First-principles data

Formula	Symmetry	System	Theory	Result
MgBeS$_{2}$	Pna2$_{1}$	-	r²SCAN+rVV10	heat of formation -1.40 eV per atom
spinel zinc cobaltite	-	temperature: 300	HSE	component of the lattice thermal conductivity tensor along c at 300 K (DFT-HSE06, BTE) 65.30 W/m·K